When ordered Ga0.5Al1.5O3 (R3) (+0.8% biaxial strain in the (0001) plane) is calculated with PBE, the lattice strain Δd/d_0 of the (0001) planes is -0.419 %.
When K3S2O (P3) (+0.8% biaxial strain in the (0001) plane) is calculated with PBE, the lattice strain Δd/d_0 of the (0001) planes is -0.577 %.